Calculated properties

Co3 Hf4 Ir4 Ni1 Zr4 (space group P-43m); HSE12s (remark: not the ground state; doubtful: it includes the strain energy of another functional's geometry); energy of mixing from HfZrIrCo and HfZrIrNi in the F-43m structure: 0.731 meV/atom